Computed values

Formula & Space group & Method & Magnetic moment [μB per atom] \\
\hline
tetragonal Os2Ge3 & P-4c2 & HSE & 0.0 \\
monoclinic Cd3AsI3 & Pm & r2SCAN+rVV10 & 0.0 \\